Calculated properties

Compound & Space group & Functional & Result \\
\hline
tetragonal Ti$_{4}$WCo$_{3}$ & P4/mmm & r²SCAN & reflectivity at 450 nm 54 %; reflectivity at 550 nm 51 %; reflectivity at 633 nm 51 %; reflectivity at 650 nm 51 % \\
orthorhombic ScMn$_{2}$CP & Cmcm & r²SCAN & average Bader volume of Sc 10.2 Å3; average Bader volume of Mn 10.7 Å3; average Bader volume of C 13.7 Å3; average Bader volume of P 17.8 Å3 \\
Ta4AlC3 & P63/mmc & r²SCAN & electric field gradient V$_{zz}$ at Al -4.29 ×10²¹ V/m²; EFG asymmetry parameter η at the Al site 0.00; magnitude of the Al quadrupole coupling constant 15.2 MHz; highest Al NQR frequency 4.56 MHz \\
YBiIrO6 & P-31c & r²SCAN & electric field gradient V$_{zz}$ at O 8.74 ×10²¹ V/m²; EFG asymmetry parameter η at the O site 0.33; magnitude of the O quadrupole coupling constant 5.41 MHz; highest O NQR frequency 1.59 MHz \\